Computed values

crystal; symmetry; system; method; remark; result
Ge₂Bi₂Te₅; Cm; -; MACE-MPA-0 (machine-learned potential); without LO-TO splitting; highest-frequency Γ mode without LO–TO splitting 156 cm-1
NbOI₃; C2; -; r²SCAN+D3(BJ); -; calculated lowest direct bandgap 1.040 eV
Cd₄SnSTe₂Se₂; C2/m; at the lattice parameters of Pb₄SnSTe₂Se₂; r2SCAN meta-GGA; -; "mean distance to the closest neighbouring atom 2.841 Å; mean bond length between the Cd site and its 6 nearest neighbours 3.125 Å"
LuCuMgAs2; P3m1; -; r2SCAN meta-GGA; -; "crystallographic density Dx 6.883 g/cm3; mean distance to the closest neighbouring atom 2.584 Å; a-axis lattice constant 4.113 Å; cell parameter along the c axis 6.794 Å; mean bond length between the Mg site and its 4 nearest neighbours 2.571 Å"
LaFCl₂; P6₃/mmc; under biaxial strain of -0.8% in the (0001) plane; rev-vdW-DF2; -; atomic volume 23.8 Å^3/atom
Ca2I3Br; P-3m1; -; r²SCAN-L; -; atomic volume 35.3 Å^3/atom
Cd3Be2Se5; Imm2; -; WC; -; effective mass of electrons 0.13 m0
Cd₄SSe₂Te; Amm2; P = 2 GPa; GW (G0W0 from r²SCAN); -; calculated E_gap 1.17 eV